First-principles data

crystal & case & method & remark & result \\
\hline
CCC(CH2)CO adsorbed on Ru(10-15) & - & rev-vdW-DF2 & - & net QTAIM charge on the adsorbate -1.42 e; Δφ on adsorption at 1.35 nm² per adsorbate 0.03 eV; highest adsorbate normal-mode frequency (harmonic approximation) 3070 cm-1 \\
Mo(PhEt) adsorbed on Mo(110) precovered with 8.0 O per nm² & 1.12 nm² cell, PhEt: ethylbenzene & rev-vdW-DF2 & - & net QTAIM charge on the adsorbate 0.62 e; adsorption-induced work function shift Δφ -1.27 eV; highest adsorbate normal-mode frequency (harmonic approximation) 3115 cm-1 \\
GaMe2(OiPr) adsorbed on hydroxylated α-Al2O3(0001), with 15.3 bridging OH per nm² & molecular adsorption, coverage 0.73 nm⁻² & r2SCAN+rVV10 & - & net atoms-in-molecules (Bader) charge on the adsorbate -0.03 e; vacuum level shift upon adsorption 0.58 eV \\
(3-aminopropyl)triethoxysilane adsorbed on α-cristobalite SiO2(101) with 4.9 single silanols per nm² & molecular adsorption, coverage 0.61 nm⁻² & r2SCAN+rVV10 & - & net atoms-in-molecules (Bader) charge on the adsorbate 0.15 e; vacuum level shift upon adsorption -0.63 eV \\
β-Si3N4(0001) surface bearing 6.0 NH2 and 6.0 NH per nm², with adsorbed HCOOH & molecular adsorption, coverage 0.67 nm⁻² & r2SCAN+rVV10 & - & net atoms-in-molecules (Bader) charge on the adsorbate -0.11 e; vacuum level shift upon adsorption 0.45 eV \\
SiH2(NHtBu)2 adsorbed on Si0.5Ge0.5(100)-(2×1), with one Cl on each dimer atom & molecular adsorption, coverage 0.41 nm⁻² & r2SCAN+rVV10 & one random arrangement of the alloy & net atoms-in-molecules (Bader) charge on the adsorbate 0.01 e; vacuum level shift upon adsorption 0.00 eV \\
H2 adsorbed on bare monoclinic HfO2(-111) & coverage 0.76 per nm², intact & r2SCAN+rVV10 & - & net atoms-in-molecules (Bader) charge on the adsorbate 0.01 e; vacuum level shift upon adsorption -0.11 eV \\
adsorbed O atom on Ni(111) & - & rev-vdW-DF2 & - & net QTAIM charge on the adsorbate -0.85 e; Δφ on adsorption at 0.85 nm² per adsorbate 0.17 eV; highest adsorbate normal-mode frequency (harmonic approximation) 496 cm-1 \\
Cu(111) with adsorbed Ge2H6 and no other surface species or termination layer & molecular adsorption, coverage 1.14 nm⁻² & r2SCAN+rVV10 & partly dissociated, with a bond stretched by over 18%; at best metastable, as a reacted form is lower in r2SCAN+rVV10 & net atoms-in-molecules (Bader) charge on the adsorbate -0.20 e; ΔWF on adsorption -0.41 eV \\
Al(Me-amd) adsorbed on Al/Ni-terminated NiAl(110) & Me-amd: N,N'-dimethylacetamidinate & rev-vdW-DF2 & - & net QTAIM charge on the adsorbate 0.99 e; Δφ on adsorption at 0.94 nm² per adsorbate -1.74 eV; highest adsorbate normal-mode frequency (harmonic approximation) 3058 cm-1 \\
Cl2 adsorbed on Si(100)-(2×1), with one OH and one H on each dimer, and every OH on the same side of the row & coverage 0.85 per nm², intact & r2SCAN+rVV10 & at best metastable, as a reacted form is lower in r2SCAN+rVV10 & net atoms-in-molecules (Bader) charge on the adsorbate -0.07 e; vacuum level shift upon adsorption 0.19 eV \\
AlCl4 adsorbed on Al/Sc-terminated Al3Sc(111) & - & rev-vdW-DF2 & some starts fell apart, so it may be short-lived & net QTAIM charge on the adsorbate -0.89 e; Δφ on adsorption at 1.16 nm² per adsorbate 0.85 eV; highest adsorbate normal-mode frequency (harmonic approximation) 549 cm-1 \\